We ran HSE06 on Te on P's site next to a vacancy of P in zinc-blende GaP (F-43m) (charge +1, spin 1/2, about C1 symmetry, nucleus: P with 4 Ga at 2.35 to 2.36 Å, 5.91 Å from the atom with the most spin) (remark: this charge is never the stable one; the isotropic part lacks core polarization) and found that its ³¹P A-tensor principal component of least magnitude is 83.1 MHz, its ³¹P hyperfine parameter Ayy (principal value of intermediate magnitude) is 84.4 MHz and its largest-magnitude principal value of the ³¹P hyperfine tensor is 114 MHz.
When gaseous Ir(CH2CHCHCH2)(HCOO) is calculated with ωB97X-D3(BJ), the dipole moment is 1.37 D.
We ran RPBE-D3//r2SCAN+rVV10 on HBr adsorption on AlN(101̄0) bearing Al–NH₂ and N–H terminations, one per top atom (molecular adsorption, coverage 1.08 nm⁻²) (remark: not checked against measurements; at best metastable, as a reacted form is lower in r2SCAN+rVV10) and found that its electronic adsorption energy ΔE_ads, exothermic negative is -0.25 eV.
When the reaction Si-Si + CH3OH → Si-OCH3 + H-Si of one molecule with one Si-Si bond in hydrogenated amorphous silicon carbide (a-SiC:H, 42 at.% H, Si₄₀C₄₄H₆₀ cell) (single Si–Si bond (2.39 Å) chosen for a low TS energy, attacked Si with 2 C and 2 Si neighbours, leaving Si with 1 H, 2 C and 1 Si neighbours at angles of 98°, 116° and 116° to the bond) is calculated with r2SCAN on r2SCAN+rVV10 geometries (remark: not checked against measurements; the glass is a bond-switching model), the reactant complex energy with respect to the isolated molecule and the empty glass is 0.56 eV.
When the point defect Brᵢ in hafnium nitride (Fm3̄m, #225) (Br_N plus the kicked-out N atom, p_HBr = p_H₂ = 1 bar, competing compounds not considered) is calculated with PBEsol on rescaled r2SCAN geometries (remark: not checked against measurements; the small cell strains the interstitial, raising its energy), the log10 of the equilibrium concentration of dissolved Br in atoms per host atom at 100 °C is -147.7, the log10 of the equilibrium concentration of dissolved Br in atoms per host atom at 400 °C is -84.1 and the log10 of the equilibrium concentration of dissolved Br in atoms per host atom at 800 °C is -54.6.
We ran r2SCAN-D4//ωB97X-D3(BJ) on the reaction of gaseous PtH(CH₃)(cod) with SiH₄ to give PtH₂(cod) and SiH₃CH₃ (cod: 1,5-cyclooctadiene) (remark: not checked against measurements) and found that its ΔrH(298 K) is -40.6 kJ/mol.
When an unsupported (110) film with a thickness of 2.95 nm, made of titanium aluminide (P4/mmm, #123) (indices referred to the 4-atom cell, 21 layers, both surfaces Al-terminated, 300 K, current along [001]) is calculated with PBEsol on rescaled r2SCAN geometries (remark: not checked against measurements; functionals differ widely on its moments), the width-normalised Sharvin conductance GSh/W is 24.1 G₀/nm, the ballistic electrical conductance divided by cross-section area is 0.636 ×10¹⁵ S/m², the ballistic conductance per area normalized to the bulk value is 0.858 and the relative conductivity σ/σ_bulk (constant-τ approximation, same τ for both) is 0.718.
When an O atom (bonded to 2 In and 2 Zn; 3.47 Å from the defect) at an O vacancy (charge 0; the missing O was bonded to 3 In and 1 Zn; nearest metals In at 1.8 Å, In at 2.0 Å, Zn at 2.5 Å, In at 2.7 Å and In at 3.5 Å) in amorphous indium zinc oxide with an atomic In:Zn ratio of 1:3 is calculated with r2SCAN (remark: not checked against measurements; a learned potential made the glass; it may ionize in a larger cell; with the core hole its sign may differ), the initial-state oxygen 1s core-electron binding energy minus its mean value in the film without defects is 0.01 eV and the O 1s binding energy shift in the initial-state approximation, relative to the same atom without the defect is -0.04 eV.
When an O atom (bonded to 1 In, 2 Ga and 1 Zn; 2.69 Å from the defect) at an O vacancy holding two H (charge 0; as two H on metals; the missing O was bonded to 3 Ga and 1 Zn; nearest metals Ga at 1.7 Å, Ga at 2.0 Å, Ga at 2.4 Å, Zn at 2.7 Å and Ga at 3.5 Å) in amorphous InGaZnO_x (In/Ga/Zn molar ratio 1/4/1) is calculated with HSE06 on r2SCAN geometries (remark: such values missed their lab check; a learned potential made the glass; the sign means little, as η is near 1), the electric quadrupole coupling constant C_Q of the O-17 nucleus is 2.62 MHz.
When a N adatom on Mo(100) is calculated with transition-state theory on PBEsol (remark: the same calculation in r2SCAN+rVV10 missed its lab check on barriers; probably depends on the cell's size), the rate constant k_hop(25 °C) per path, easiest direction is 3.5e-08 s⁻¹, the rate constant k_hop(100 °C) per path, easiest direction is 0.00043 s⁻¹, the rate constant k_hop(250 °C) per path, easiest direction is 20 s⁻¹ and the rate constant k_hop(400 °C) per path, easiest direction is 7600 s⁻¹.
We ran r2SCAN on Cu₆Sn₅ (C2/c, #15) (η′-phase structure, axes b < c < a, β = 98°, in shear on (110) along [1-10], other stresses relaxed) and found that its strain along the plane normal under 19.2% shear is 2.0 % and its strain along the plane normal under 21% shear is 1.9 %.
We ran r2SCAN on the N_O–N_O center in alpha-aluminum oxide (R3̄c, #167) (charge +1, C1 symmetry, atom: one of the defect's two N, with 1 N and 3 Al as neighbours) and found that its highest single-atom vibrational wavenumber with all other atoms frozen is 732 1/cm, its Einstein wavenumber along the intermediate principal axis (all other atoms fixed) is 636 1/cm and its Einstein wavenumber along the softest principal axis (all other atoms fixed) is 595 1/cm.
We ran PBE0-D3(BJ) on r2SCAN+rVV10 geometries on the reaction Si-O + H2S → Si-SH + H-O of one molecule with one Si-O bond in OSG (SiCOH) with one methyl group per three Si atoms (modeled as Si₃₀C₁₀O₅₅H₃₀) (one typical bond, r = 1.62 Å, θ(Si–O–Si) = 137°, nearest neighbors of attacked Si: 4 O, of leaving O: 2 Si) (remark: the glass is a bond-switching model; the attacked bond doesn't fully break) and found that its calculated Γ-point band gap of the cell at the transition state is 6.44 eV and its calculated zone-center band gap of the reacted supercell is 6.25 eV.
We ran B2GP-PLYP-D3(BJ)//ωB97X-D3(BJ) on the gas-phase dissociative ionization e⁻ + MnCp(CO)2(NCMe) → Mn(CO)2(NCMe)⁺ (rearranged) + Cp + 2 e⁻ (NCMe: acetonitrile) (remark: not checked against measurements; the double hybrid and the other functionals disagree; spin-contaminated) and found that its thermochemical threshold at 0 K is 10.66 eV.
When one impact of a neutral 25 eV C atom on bare (1̄11)-oriented monoclinic HfO₂ surface (projectile launched perpendicular to the surface, aimed to miss oxygen 1.2 Å deep by 0.80 Å and hafnium 1.2 Å deep by 1.59 Å, 0 K substrate, depths taken from the highest host atom, negative above it) is calculated with r2SCAN molecular dynamics (remark: the total energy wasn't well conserved; one trajectory, not a mean), the kinetic energy of the projectile at t = 0.4 fs is 25.13 eV, the kinetic energy of the projectile at t = 3.6 fs is 25.31 eV, the kinetic energy of the projectile at t = 6.7 fs is 25.54 eV, the kinetic energy of the projectile at t = 9.8 fs is 25.68 eV, the kinetic energy of the projectile at t = 12.9 fs is 25.48 eV and the kinetic energy of the projectile at t = 16 fs is 19.28 eV.
We ran ωB97M-V/SMD//B3LYP-D4 on the first intermediate in the aqueous cleavage of the Si-O bond of SiF3-OHf(OH)3 (a cluster model of a silicate of Hf) by HF (3 further explicit waters, etchant at 1 mol/L, associative path; at this point: adduct) and found that its Wiberg bond order between the central Si and the leaving O is 0.76, its IAO atomic charge at the Si centre is 2.03 e and its IAO atomic charge on the departing O atom is -0.94 e.